Calculated properties

Ho3AlC3 (space group P3m1) | r2SCAN+D4 | average volume per atom 18.1 Å³/atom
Zr4O5N2 (space group I4cm) | r2SCAN+rVV10 | formation energy per atom -3.20 eV per atom
Pd15InB8 (space group Cm) | DFT-r2SCAN | density 9.58 g cm⁻³ | decomposition energy ΔE_d (compound minus competing phases) 88 meV atom⁻¹ | cohesive energy per atom 4.95 eV per atom | Fermi-level density of states 0.21 per eV per atom
Y2Si2O7 (space group P21/c), (10-2) surface | DFT-r2SCAN | γ_surf 0.96 J m⁻²
(201) TiRhSi surface (space group Pnma) | DFT-r2SCAN | vacuum work function 4.25 eV
(211) HfCd7Sb16 surface (space group I222) | r2SCAN+rVV10 (remark: perhaps lowered by a distortion) | γ_surf 0.49 J m⁻²
SiSe2 (space group P4_2/nmc) | HSE06+D3 | magnetic moment 0.00 μB per atom
Ag2In2TeS3 (space group C2) | DFT-HSE06 | calculated direct gap E_g^dir 1.30 eV | calculated band gap with SOC 1.26 eV
Sc4AgAlSi4 (space group P4/m), neutral V_Sc center, Sc-rich | DFT-r2SCAN | energy of formation 3.36 eV
MnRuGe (space group P-62m) | DFT-r2SCAN | density 8.78 g cm⁻³ | decomposition energy ΔE_d (compound minus competing phases) -28 meV atom⁻¹ | cohesive energy per atom 4.79 eV per atom | Fermi-level density of states 0.33 per eV per atom
BaMg2(PO4)2 (space group I4_1/acd) | r2SCAN+U | formation energy per atom -3.04 eV per atom
HgZn3S4 (space group Pmn2_1) | r2SCANh | average volume per atom 21.0 Å³/atom
ZrPd2Si2 (space group I4/mmm) | DFT-r2SCAN | density 7.57 g cm⁻³ | decomposition energy ΔE_d (compound minus competing phases) 15 meV atom⁻¹ | cohesive energy per atom 5.46 eV per atom | Fermi-level density of states 0.46 per eV per atom
Ca5Al2Sb6 (space group Pbam) | DFT-r2SCAN | average volume per atom 29.3 Å³/atom
(110) AgSn2Sb3 surface (space group Immm) | DFT-r2SCAN | γ_surf 0.41 J m⁻²
Ag2HgSiSe4 (space group I-42m) | DFT-PBEsol | formation energy per atom -0.23 eV per atom
alpha-SrAl2O4, O_i center | r2SCAN, against HSE06's band edges | donor ionization energy ΔE_D from the conduction band edge 5.11 eV | E_A − E_V 2.89 eV | depth of the defect's deepest level from the nearer band edge 2.96 eV
SrGa2As2 (space group P2/m) | a fit to the RPA's screening (on r2SCAN's bands) | screening wavenumber 1.20 Å⁻¹
Ca2Rh3Sb (space group R-3m) | DFT-PBEsol | density 7.59 g cm⁻³ | decomposition energy ΔE_d (compound minus competing phases) -10 meV atom⁻¹ | Fermi-level density of states 0.54 per eV per atom
wurtzite CdSe (space group P63mc), interstitial Li | the study of a defect (r2SCAN, against HSE06's band edges) | mid-gap defect formation energy in the most favourable chemical-potential limit -0.15 eV | formation energy of the interstitial with the Fermi level at midgap, referenced to the pure element -1.53 eV
Gd4PbSb2 (space group I-42d) | r2SCAN+rVV10 | average volume per atom 28.8 Å³/atom
Ba3SrRu2O9 (space group C2/c), (112) surface | r2SCAN+rVV10 | γ_surf 1.19 J m⁻²
(10-12) Y9Ga5S21 surface (space group P6_3) | DFT-r2SCAN (remark: perhaps lowered by a distortion) | γ_surf 0.67 J m⁻²
La2PtGe (space group P2_1/m) | r2SCAN+rVV10 | average volume per atom 26.4 Å³/atom